Computed values

reconstructed amorphous InGaZnO<sub>4</sub> with OH, recoil ejection of In from the surface, kick along the outward normal to the In atom, which has 6 In-O bonds to the surface and lies 2.19 Å below the highest atom, 1.16 nm² cell at 0 K, one trajectory after a recoil of 10.3 eV, the departing fragment being the kicked atoms with any ligands that hung on them, less any that have broken away
functional: r2SCAN molecular dynamics
remark: may be off, as the trajectory didn't conserve energy well; a learned potential made the glass
E<sub>kin</sub>,n of the outgoing fragment at 13.3 fs: 9.01 eV
E<sub>kin</sub>,n of the outgoing fragment at 26.8 fs: 7.05 eV
E<sub>kin</sub>,n of the outgoing fragment at 41.8 fs: 5.28 eV
E<sub>kin</sub>,n of the outgoing fragment at 59.8 fs: 3.50 eV
E<sub>kin</sub>,n of the outgoing fragment at 83.8 fs: 2.03 eV
E<sub>kin</sub>,n of the outgoing fragment at 116.8 fs: 0.81 eV

hydroxylated monoclinic ZrO<sub>2</sub>(-111), 4.5 bridging OH groups per square nanometre, recoil ejection of Zr from the surface, kick along the outward normal to the Zr atom, which has 6 Zr-O bonds to the surface and lies 2.05 Å below the highest atom, 1.33 nm² cell at 0 K, one trajectory after a recoil of 23.0 eV, the departing fragment being the kicked atoms with any ligands that hung on them, less any that have broken away
functional: r2SCAN molecular dynamics
remark: may be off, as the trajectory didn't conserve energy well
E<sub>kin</sub>,n of the outgoing fragment at 90.88 fs: 0.72 eV
E<sub>kin</sub>,n of the outgoing fragment at 131.77 fs: 0.99 eV
E<sub>kin</sub>,n of the outgoing fragment at 166.27 fs: 2.26 eV
E<sub>kin</sub>,n of the outgoing fragment at 192.8 fs: 1.64 eV